crystal & case & method & remark & result \\
\hline
α-cristobalite SiO2(101) slab bearing 4.9 single silanols (≡Si-OH) per square nanometer of surface & band of the Mo-Cl stretch of Cl bonded to Mo (one mode per cell) at the reacting site before the step O-MoCl3(OH)* + H2O → O-MoCl2(OH)2* + HCl (earlier: MoCl5 binds at O-H and loses Cl as HCl, then H2O replaces the grafted group's Cl with OH, releasing HCl), cell covering 1.6 square nanometres & rev-vdW-DF2 & not checked against measurements; less sure, as it couples to atoms that were held & absolute IR intensity A per cell (E-field perpendicular to the surface) 41 km/mol \\
bare Mo(110) & band of the symmetric Mo-Cl stretch of Cl bonded to two Mo (one mode per cell) at the reacting site after the step MoCl5 → MoCl4* + Cl*, 1.1 nm² cell & r2SCAN+rVV10 & not checked against measurements; the product may have lower forms & absolute IR intensity A per cell (E-field perpendicular to the surface) 0.0 km/mol \\
NH2/NH-terminated β-Si3N4(0001) (6.0 NH2 nm⁻², 6.0 NH nm⁻²) & band of the rock of NH2 bonded to Si (the lower in wavenumber of 2 such; 2 modes per cell) at the reacting site after the step N-H* + MoCl5 → N-MoCl4* + HCl, cell covering 1.5 square nanometres & rev-vdW-DF2 & not checked against measurements; other bonds also changed, which the equation doesn't show; the product may have lower forms & absolute IR intensity A per cell (E-field perpendicular to the surface) 1.4 km/mol \\
hydroxylated monoclinic HfO2(-111) with terminal and bridging OH densities of 2.3 and 2.3 nm⁻² respectively & band of the Hf-O stretch of OH bonded to Hf (one mode per cell) at the reacting site before the step O-H* + Si(nPr)Cl3 → O-Si(nPr)Cl2* + HCl, cell covering 1.3 square nanometres & GGA-PBEsol & not checked against measurements; less sure, as it couples to atoms that were held & absolute IR intensity A per cell (E-field perpendicular to the surface) 22 km/mol \\
bare Ru(0001) surface & band of the symmetric Mo-O stretch of O bonded to Mo and Ru (one mode per cell) at the reacting site before the step MoO2Cl* → MoO2* + Cl* (earlier: MoO2Cl2 dissociates at its bond to Cl), cell covering 1.0 square nanometres & r2SCAN+rVV10 & not checked against measurements & absolute IR intensity A per cell (E-field perpendicular to the surface) 1.3 km/mol \\
hydroxylated (-111) face of monoclinic-phase ZrO2 with bridge-bonded OH at an areal density of 4.5 nm⁻² & band of the bend of OH bonded to two Zr (the higher in wavenumber of 2 such; one mode per cell) at the reacting site before the step O-HfCl3* + H2O → O-HfCl2(OH)* + HCl (earlier: HfCl4 binds at O-H and loses Cl as HCl), cell covering 1.3 square nanometres & GGA-PBEsol & not checked against measurements; rough, from few k-points & infrared band strength per cell, summed over the two in-plane axes 85 km/mol \\
bare p(2x2) Si(100) slab with buckled Si–Si dimers & band of the symmetric Hf-Cl stretch of Cl bonded to Hf (one mode per cell) at the reacting site after the step HfCl3* → HfCl2* + Cl* (earlier: HfCl4 dissociates at its bond to Cl), cell covering 1.2 square nanometres & r2SCAN+rVV10 & not checked against measurements; the product may have lower forms & absolute IR intensity A per cell (E-field perpendicular to the surface) 7.2 km/mol \\
zinc-blende ZnS(110), with one H2S for each top Zn, a third of them split into SH and H & band of the rock of SH2 bonded to Zn (the lower in wavenumber of 2 such; 2 modes per cell) at the reacting site after the step S-H* + MoO2Cl2 → S-MoO2Cl* + HCl, 1.2 nm² cell & r2SCAN+rVV10 & not checked against measurements; the product may have lower forms & absolute IR intensity A per cell (E-field perpendicular to the surface) 0.3 km/mol \\
amorphous InGaZnO4 with 6.9 OH per nm² & band of the bend of OH bonded to In and Zn (the lower in wavenumber of 2 such; one mode per cell) at the reacting site before the step O-H* + AlMe3 → O-AlMe2* + CH4, 1.2 nm² cell & rev-vdW-DF2 & not checked against measurements; one small patch, and a learned potential made the glass; less sure, as it couples to atoms that were held & absolute IR intensity A per cell (E-field perpendicular to the surface) 29 km/mol \\
H-passivated Si0.5Ge0.5(100)-2×1 surface with one H atom per dimer atom & band of the C-H stretch of CH2 bonded to C and N (the higher in wavenumber of 2 such; 2 modes per cell) at the reacting site after the step Si-H* + Hf(NEtMe)4 → Si-Hf(NEtMe)3* + HNEtMe, cell covering 1.2 square nanometres & rev-vdW-DF2 & not checked against measurements; one random arrangement of the alloy; the product may have lower forms & absolute IR intensity A per cell (E-field perpendicular to the surface) 3.2 km/mol \\
clean Si0.25Ge0.75(001) (2 × 1) & band of the bend of SiH bonded to two Ge and Si (2 modes per cell) at the reacting site after the step SiH4(g) → SiH3* + H* (at the two atoms of one dimer (bare Si and bare Si)), cell covering 2.5 square nanometres & r2SCAN+rVV10 & not checked against measurements; the product may have lower forms & absolute IR intensity A per cell (E-field perpendicular to the surface) 0.3 km/mol \\
bare p(2x2) Ge(100) slab with buckled Ge–Ge dimers & band of the antisymmetric deformation of CH3 bonded to N (4 modes per cell) at the reacting site after the step SiMe3(NMe2) → SiMe3* + NMe2*, cell covering 1.3 square nanometres & rev-vdW-DF2 & not checked against measurements; the product may have lower forms & absolute IR intensity A per cell (E-field perpendicular to the surface) 3.7 km/mol \\
hydroxylated (0001) surface of wurtzite ZnO with 5.6 bridging OH groups per nm² & band of the rock of CH3 bonded to Si (the 3rd highest in wavenumber of 3 such; one mode per cell) at the reacting site after the step O-H* + SiMe3(NMe2) → O-SiMe3* + HNMe2, cell covering 1.1 square nanometres & GGA-PBEsol & not checked against measurements; the slab has an unscreened polarization field; the product may have lower forms & absolute IR intensity A per cell (E-field perpendicular to the surface) 0.0 km/mol \\
hydroxylated α-Al2O3(0001), with 15.3 bridging OH per nm² & band of the antisymmetric Mo-F stretch of F bonded to Mo (mixed with the bend of OH bonded to two Al; the higher in wavenumber of 2 such; 2 modes per cell) at the reacting site after the step O-H* + MoF6 → O-MoF5* + HF, 1.4 nm² cell & r2SCAN+rVV10 & not checked against measurements; the product may have lower forms; less sure, as it couples to atoms that were held & absolute IR intensity A per cell (E-field perpendicular to the surface) 48 km/mol \\
AlN(10-10) with 1 ML NH2 atop surface Al and 1 ML H atop surface N (one per site) & band of the antisymmetric N-H stretch of weakly hydrogen-bonded NH2 bonded to Al (2 modes per cell) at the reacting site before the step N-H* + N-Hf(NH2)3* → (N)2Hf(NH2)2* + NH3 (earlier: HfCl4 binds at N-H and loses Cl as HCl, then NH3 replaces the grafted group's Cl with NH2, releasing HCl (three times)), cell covering 0.9 square nanometres & rev-vdW-DF2 & not checked against measurements & absolute IR intensity A per cell (E-field perpendicular to the surface) 0.3 km/mol \\
bare Ir(111) surface & band of the antisymmetric N-C stretch of CH3 bonded to N (mixed with the rock of CH3 bonded to N; the higher in wavenumber of 2 such; 3 modes per cell) at the reacting site after the step Hf(NMe2)4 → Hf(NMe2)3* + NMe2*, cell covering 1.0 square nanometres & rev-vdW-DF2 & not checked against measurements; the product may have lower forms & absolute IR intensity A per cell (E-field perpendicular to the surface) 5.8 km/mol \\